{"compound": "monoclinic TlEr2W2O8(AsO4)", "space_group": "No. 15", "method": "PBE0", "density [g/cm3]": 5.59, "formation energy ΔE_cp relative to the most competing phases [meV/atom]": 8}
{"compound": "trigonal ZnGa3Al2As6", "space_group": "No. 157", "system": "(10-10) slab", "method": "DFT-r2SCAN", "work function [eV]": 5.64}
{"compound": "Fe4CoPd", "space_group": "P3m1", "method": "DFT-r2SCAN", "magnetization M [μB per atom]": 2.33}
{"compound": "rhombohedral Pb2FeOsO6", "space_group": "No. 146", "system": "(02-21) slab", "method": "DFT-r2SCAN", "surface energy [J/m2]": 0.88}
{"compound": "orthorhombic Y3CN", "space_group": "No. 44", "system": "spin-orbit: if heavy", "method": "isotropic Eliashberg theory in r2SCAN", "r2SCAN-based isotropic Migdal–Eliashberg critical temperature corrected for spin-orbit interaction where applicable [K]": 0.0}
{"compound": "cubic MgTi3Pt4Ge4", "space_group": "No. 215", "method": "DFT-r2SCAN", "shear elastic modulus [GPa]": 43.8, "Young's modulus of elasticity [GPa]": 120}
{"compound": "monoclinic CoAl5(BO3)6", "space_group": "No. 14", "method": "DFT-r2SCAN", "V/N [A^3/atom]": 7.9}
{"compound": "cubic Lu2CdS4", "space_group": "No. 227", "method": "r2SCAN+rVV10", "calculated Kane energy E_P of the lowest direct interband transition [eV]": 1.26}